Simulation summary

initially bare Si-Co-Si-trilayer-terminated CoSi2(111) after adsorption of 0.9 I per nm², 1.10 nm² cell / r²SCAN+rVV10 (remark: from a provisional projection) / initial-state average ICOHP of the back bonds to Si left unbroken, for surface Co that gains 1 added I neighbours: -2.06 eV / mean ICOHP of the intact Co–Si back bonds after modification, for surface Co bonded to 1 added I: -1.84 eV
4H-SiC(000-1):H (one H per top C atom) following adsorption of 2.0 HCl per square nanometre, 0.98 nm² cell / r²SCAN+rVV10 (remark: a rebuilt layer, which a real surface needn't reach; from a provisional projection; on the hexagonally stacked one of this polytype's two terraces) / initial-state average ICOHP of the back bonds to Si left unbroken, for surface C that gains 1 added H neighbours: -7.20 eV / mean ICOHP of the intact C–Si back bonds after modification, for surface C bonded to 1 added H: -7.36 eV